Crystal & Symmetry & System & Functional & Valence band maximum below the vacuum level [eV] \\
\hline
Al5GaSb6 & Cm & (010) surface, 13.2 Å film & PBE & 4.75 \\